RuSi (Pm-3m), Zn migration by the vacancy mechanism, on Ru's site, paired with a vacancy of Ru, rich limits set by the pure elements or spontaneous vacancies, ignoring other compounds | PBEsol on r2SCAN geometries (remark: the same calculation in r2SCAN missed its lab check; an upper bound; diffusion in real samples may be far faster) | activation energy of diffusion with equilibrium vacancies, Ru-rich 5.07 eV | activation energy of diffusion with equilibrium vacancies, Si-rich 4.15 eV
perovskite BaZrO3 with 2 Zr replaced by Hf in a supercell of 8 formula units, one quasi-random cell, stress-free, space group Cmcm, pseudocubic axes a ≤ b ≤ c, single domain at 0 K and fixed strain | LDA (remark: the same calculation in r2SCAN+rVV10 missed its lab check; its symmetry isn't settled) | average static permittivity ⟨εs⟩ 46.6 | total (electronic + ionic) dielectric constant along a 47.6 | static permittivity εb 46.1 | static dielectric constant along c 46.1
aqueous conversion of [Bi(C2H4NO2)2(H2O)3]⁺ (roughly pentagonal bipyramidal, singlet, ligand bound by 2 amine N and 2 carboxyl O) to [Bi(C2H4NO2)2(H2O)2]⁺ (octahedral, singlet, ligand bound by 2 amine N and 2 carboxyl O), balanced by liquid water; ligand, in any protonation state: glycinate | ωB97M-V/SMD//B3LYP-D4 with no outer waters (remark: not checked against measurements) | ΔG⦵ at 25 °C -4.0 kJ/mol
clean GaSb(110), reaction H2Se(g) → SeH* + H* (dissociative adsorption; SeH goes to the Ga atom and H to the Sb atom) at two bonded surface atoms (bare Ga and bare Sb), 1.58 nm² cell | transition-state theory on r2SCAN+rVV10 (remark: this method missed its lab check on barriers) | base-10 logarithm of the per-site rate (s⁻¹, per free site) of barrier crossing from the gas at 1 Torr and 400 °C 2.0 | base-10 logarithm of the per-site rate (s⁻¹, per free site) of barrier crossing from the gas at 1 Torr and 550 °C 2.1 | base-10 logarithm of the per-site rate (s⁻¹, per free site) of barrier crossing from the gas at 1 Torr and 700 °C 2.2 | common logarithm of the rate constant in s⁻¹ for the adsorbed reactant to cross the barrier at 400 °C 7.0 | common logarithm of the rate constant in s⁻¹ for the adsorbed reactant to cross the barrier at 550 °C 8.1 | common logarithm of the rate constant in s⁻¹ for the adsorbed reactant to cross the barrier at 700 °C 8.8
protonolysis reaction Ta(OH)Br4(g) + H2O(g) → Ta(OH)2Br3(g) + HBr(g) | transition-state theory with Eckart tunneling on ωB97M-V//ωB97X-D3(BJ) (remark: this method missed its lab check on rates) | base-10 logarithm of the limiting high-pressure rate constant k∞ in cm³ molecule⁻¹ s⁻¹ at 100 °C -14.2 | base-10 logarithm of the limiting high-pressure rate constant k∞ in cm³ molecule⁻¹ s⁻¹ at 200 °C -14.1 | base-10 logarithm of the limiting high-pressure rate constant k∞ in cm³ molecule⁻¹ s⁻¹ at 300 °C -14.0 | base-10 logarithm of the limiting high-pressure rate constant k∞ in cm³ molecule⁻¹ s⁻¹ at 400 °C -13.9
Si vacancy near the interface of a HfO2/SiO2 stack on Si(110), 0.8 Å into the Si from interface 1, the upper (110) face of Si against SiO2, at a site bonded to 1 O + 3 Si | HSE06 (remark: one site in one model) | net spin magnetic moment in charge state 0 0.00 Bohr magnetons | shortest distance between neighbouring atoms across the vacancy, O-Si, charge state 0 1.67 angstrom
amorphous In-Ga oxide (In:Ga = 1:5), O atom (bonded to 3 Ga at 1.85 to 1.87 Å) (the higher in coupling of 2 such), defect-free, quenched sample 3 | r2SCAN (remark: such values missed their lab check; a learned potential made the glass) | NQCC C_Q for ¹⁷O 7.01 MHz | η (EFG) 0.18
amorphous In-Ga-Zn-O (In:Ga:Zn = 3:1:1), In atom (bonded to 5 O; 3.53 Å from the defect) at an O vacancy (charge +2; the missing O was bonded to 3 In and 1 Zn; nearest metals In at 2.5 Å, In at 2.6 Å, Zn at 2.7 Å, In at 2.9 Å and In at 3.4 Å) | r2SCAN (remark: not checked against measurements; a learned potential made the glass; without the cell's charged background, about 0.2 eV higher per unit of positive charge; with the core hole its sign may differ) | initial-state chemical shift of the In 1s binding energy from its mean in the defect-free film 0.29 eV | change in the atom's initial-state In 1s binding energy on introducing the defect 0.35 eV
InGaZnO4 (P2/m), Si on Ga's site next to a vacancy of Ga, with its cations ordered, net spin 1 μB at charge -1 and 0 μB at charge -2, in a metastable form at charge -1 | HISS (remark: one charge is never the lowest (negative U); such values missed their lab check) | Franck–Condon energy EFC in final charge state -1, from the ground-state geometry of initial charge state -2 1.16 eV | Huang–Rhys S of the final charge state -1 after a vertical transition at the geometry of charge state -2 42 | ħΩ (charge -1, -1/-2 configuration coordinate) 23 meV | Franck–Condon energy EFC in final charge state -2, from the ground-state geometry of initial charge state -1 1.42 eV | Huang–Rhys S of the final charge state -2 after a vertical transition at the geometry of charge state -1 45 | ħΩ (charge -2, -1/-2 configuration coordinate) 28 meV
(CH3)3CNH2 adsorbed on Mo(110) with a precoverage of 2.9 (CH3)3CN nm⁻², surface cell area 1.75 nm² | optB88-vdW//rev-vdW-DF2 (remark: the same calculation in rev-vdW-DF2 missed its lab check on clean surfaces; the clean surface's cell may differ in width) | change in adsorption energy relative to the clean surface (positive = weaker binding) 0.82 eV
gaseous La(NCO)3, name: tris(isocyanato)lanthanum | G0W0@ωB97X-D3(BJ)//ωB97X-D3(BJ) (remark: not checked against measurements) | ionisation energy of occupied level 7, counted from the highest, degenerate levels grouped 26.7 eV | ionisation energy of occupied level 8, counted from the highest, degenerate levels grouped 27.3 eV | ionisation energy of occupied level 9, counted from the highest, degenerate levels grouped 28.0 eV | ionisation energy of occupied level 10, counted from the highest, degenerate levels grouped 28.4 eV | ionisation energy of occupied level 11, counted from the highest, degenerate levels grouped 33.4 eV
amorphous In-Zn oxide (In:Zn = 5:1), O atom (bonded to 1 In and 3 Zn; 2.82 Å from the defect) at an O vacancy holding one H (charge +1; as H on metal; the missing O was bonded to 3 In; nearest metals In at 2.0 Å, In at 2.0 Å, In at 2.2 Å, Zn at 3.3 Å and In at 3.6 Å) | HSE06 on r2SCAN geometries (remark: such values missed their lab check; a learned potential made the glass) | NQCC C_Q for ¹⁷O -2.49 MHz